[r2SCAN+rVV10] α-cristobalite SiO2(101) with 4.9 Cl per nm², Mo(CO)6 adsorbed, 1.63 nm² cell (remark: not checked against measurements): adsorption energy of the intact molecule, negative when bound = -0.47 eV